Computed values

Sn2Si5 (C2/m), P substituting for Si (site 2 of 5), 1 in 30
functional: r2SCAN+rVV10
remark: doubtful
net magnetic moment of the simulation cell (spin only): 0.250 μB
maximum site-projected spin moment: 0.025 μB

monoclinic MnSb4Se7 (C2/m), neutral vacant Sb site (VSb) (7-fold site), 36-atom simulation cell
functional: DFT-PBEsol
remark: not the ground state
net magnetic moment of the simulation cell (spin only): 12 μB
maximum site-projected spin moment: 3.885 μB

Mg3In2Ge3N8 (P-4), Na substituting for Mg (site 1 of 2), 1 in 6
functional: DFT-PBEsol
net magnetic moment of the simulation cell (spin only): 1 μB
maximum site-projected spin moment: 0.352 μB

cubic CrSbSe (P213), neutral Se-on-Cr antisite defect (SeCr), 24-atom simulation cell
functional: DFT-PBEsol
net magnetic moment of the simulation cell (spin only): 20 μB
maximum site-projected spin moment: 2.945 μB

monoclinic CdHg2S2Se (C2), Sb atom occupying a Se lattice site (SbSe), sublattice concentration 1/4
functional: r2SCAN+D3(BJ)-ATM
net magnetic moment of the simulation cell (spin only): 1 μB
maximum site-projected spin moment: 0.315 μB

rhombohedral SrPdBi2O6 (R3), Na atom occupying a Sr lattice site (NaSr), sublattice concentration 1/4
functional: AM05
net magnetic moment of the simulation cell (spin only): 0.999 μB
maximum site-projected spin moment: 0.121 μB

orthorhombic SrHfO3 (Cmcm), Ir atom occupying a Sr lattice site (IrSr) (4-fold site), sublattice concentration 1/8
functional: r2SCAN+D3(BJ)-ATM
net magnetic moment of the simulation cell (spin only): 3 μB
maximum site-projected spin moment: 2.054 μB

monoclinic CaV2O6 (C2/m), Se atom occupying a vanadium lattice site (Se_V), sublattice concentration 1/6
functional: DFT-PBEsol
net magnetic moment of the simulation cell (spin only): 1 μB
maximum site-projected spin moment: 0.155 μB

CrFCl2 (Immm), Br substituting for Cl, 1 in 16
functional: rVV10
net magnetic moment of the simulation cell (spin only): 0.000 μB
maximum site-projected spin moment: 2.451 μB

Nb3NiSe6 (P6322), Co substituting for Ni, 1 in 4
functional: HISS
remark: not the ground state
net magnetic moment of the simulation cell (spin only): 8.576 μB
maximum site-projected spin moment: 2.503 μB

clinoenstatite-type MgGeO3, B atom occupying a Ge lattice site (BGe), dopant: B, 25%
functional: DFT-r2SCAN
net magnetic moment of the simulation cell (spin only): 1 μB
maximum site-projected spin moment: 0.617 μB

Y3CTe (Cmcm), Gd substituting for Y (14-fold site), 1 in 18
functional: DFT-HSE06
remark: doubtful
net magnetic moment of the simulation cell (spin only): 10.22 μB

Ca3ZnO4 (Cmmm), neutral Zn vacancy, 32-atom cell
functional: vdW-DF-C09
net magnetic moment of the simulation cell (spin only): 1.923 μB
maximum site-projected spin moment: 0.285 μB

kaliochalcite (KH3Cu2S2O10), neutral vacant O site (VO) (site 3 of 4), 36-atom simulation cell
functional: EV93
net magnetic moment of the simulation cell (spin only): 3.998 μB
maximum site-projected spin moment: 0.655 μB

TaRuFeAl (F-43m), neutral Fe-on-Ta antisite, 32-atom cell
functional: DFT-r2SCAN
remark: doubtful: the moment doesn't fit the electron count, so bands are partly filled on this k-mesh
net magnetic moment of the simulation cell (spin only): 3.222 μB
maximum site-projected spin moment: 3.026 μB

hexagonal SnGe2C (P-6m2), neutral interstitial C (C_i), 32-atom simulation cell
functional: DFT-r2SCAN
remark: doubtful: the moment doesn't fit the electron count, so bands are partly filled on this k-mesh
net magnetic moment of the simulation cell (spin only): 0.912 μB
maximum site-projected spin moment: 0.214 μB